{"formula": "Na2Mn2PAs", "sg": "P4mm", "case": "spin-polarized, FM", "xc": "revPBE", "calculated energy gap [eV]": 0.00}
{"formula": "AlInN2", "sg": "R-3m", "xc": "GW (G0W0@PBEsol)", "calculated energy gap [eV]": 3.17, "experiment": "Al0.5In0.5N (alloy, wurtzite, P63mc): optical gap 2.56 eV (film, sputtered on sapphire, degenerate n-type 10^20-10^21 cm-3, Burstein-Moss shifted)"}